Computed values

tetragonal CdH5Rb3 in I4/mcm, +1.6% biaxial strain in the (001) plane; r²SCAN; relative change in the (001) interplanar spacing -1.090 %
Ba2Sb2O7 in Imma; r2SCAN+D3(BJ); average high-frequency dielectric constant 3.983; static refractive index n(0) averaged over directions 1.996
tetragonal Mo7Ta in P4/mmm; PET-OMat-S (machine-learned potential); formation enthalpy -0.06 eV per atom
triclinic Ba2LaO6Ru in P-1, +0.5% biaxial strain in the (100) plane; MACE-MPA-0+D3(BJ) (machine-learned potential) (remark: not the ground state); lowest zone-centre optic mode frequency (negative when imaginary) 49.72 1/cm
tetragonal BeHg2Se5Zn2 in I-4m2, -2.4% uniaxial strain along [100]; HSE; unit-cell parameter c 29.92 Å; theoretical density 6.515 g/cm³; ⟨dNN⟩ 2.445 Å; minimum first-shell distance around Zn 2.449 Å; first-shell Zn bond distance (max.) 2.469 Å; mean lateral strain ε_lat 0.693 %
TiZr3 in Pm-3m; vdW-DF3-opt1; mean atomic volume 20.9 A^3/atom
triclinic PdPtS8Sn2 in P-1, +3.6% biaxial strain in the (100) plane, other dimensions held; rev-vdW-DF2; calculated band-gap energy 0.31 eV
cubic CoPtZnZr in F-43m; GGA-PBEsol; stiffness matrix element C12 163.6 GPa; stiffness matrix element C44 74.44 GPa; largest on-site spin moment 0.965 μB; νH 0.385; polycrystalline P-wave velocity 4.542 km/s; transverse wave speed cT in a polycrystalline solid 1.967 km/s
hexagonal CRhW2 in P63/mmc; GGA-PBEsol; stiffness matrix element C33 527.0 GPa; stiffness matrix element C44 125.3 GPa; νH 0.313; polycrystalline P-wave velocity 5.598 km/s; transverse wave speed cT in a polycrystalline solid 2.920 km/s; elastic-constant Debye temperature TD 415.5 K
tetragonal AuGe4Ni4PdRh2 in I4mm, +1.6% biaxial strain in the (001) plane; PET-OMAD-S (machine-learned potential); strain-induced change in total energy 5.327 meV/atom; mean biaxial stress (tension positive) 3.948 GPa
Ba2SrCaCd in P4/mmm; HISS+SOC; calculated band-gap energy 0.00 eV
rhombohedral BiCd2Li2P in R3m; SevenNet-l3i5 (machine-learned potential) (remark: without LO-TO splitting); highest-frequency Γ mode without LO–TO splitting 304 1/cm
KLiSeO4 in F-43m; WC; formation enthalpy -1.38 eV per atom
orthorhombic AsIn5P4 in Imm2; GFN1-xTB (tight binding) (remark: without LO-TO splitting); highest-frequency Γ mode without LO–TO splitting 346 1/cm
D019 InNi3, -2.4% uniaxial strain along [1-100]; PET-OMat-S (machine-learned potential); strain-induced change in total energy 3.331 meV/atom; uniaxial normal stress (compression negative) -3.418 GPa
orthorhombic CuSc4Sn4Zn3 in Imm2; GGA-PBEsol; mean atomic volume 19.0 A^3/atom